{"formula": "RuNbVTa", "sg": "Imma, No. 74", "xc": "LDA", "remark": "doubtful: it includes the strain energy of another functional's geometry", "energy of mixing from Ta2NbRu and V2NbRu in the P4/mmm structure [meV/atom]": 38.17}